* ordered Rb0.8Na0.2H in No. 166: DFT-PBEsol lowest q = 0 optical phonon frequency ν_opt (minus sign if imaginary) 34.70 cm^-1, ε_∞ (isotropic average) 3.072, orientationally averaged refractive index in the long-wavelength limit 1.753, Δn (n_e − n_o) 0.001
* Ca2RbCsP2 in No. 99: DFT-r2SCAN volume per atom 34.1 A^3/atom
* K3TaSeTe3 in R3m, +0.8% uniaxial strain along [1-100]: DFT-r2SCAN (remark: without LO-TO splitting) highest phonon wavenumber at q = 0 (without LO–TO splitting) 281 cm^-1
* AlNbO4 in I41md: HSE12s elastic-constant Debye temperature T_D 778.9 K
* Co2ZrSb2 in No. 139: HSE12 (remark: doubtful: it relaxed to a cell whose proportions differ from the given one's by over 8%) volume per atom 18.5 A^3/atom
* vanadium aluminium carbide MAX phase in No. 194, uniaxial strain ε = +1.5% along [1-100]: DFT-HSE06 lowest q = 0 optical phonon frequency ν_opt (minus sign if imaginary) 114.8 cm^-1
* CdPb6STe6 in No. 160, biaxial ε_∥ = -1.5%, (0001) plane: DFT-r2SCAN (remark: without LO-TO splitting) highest phonon wavenumber at q = 0 (without LO–TO splitting) 194 cm^-1
* Cd2Pb2SSe3 in P3m1: HSE12 calculated bandgap 1.87 eV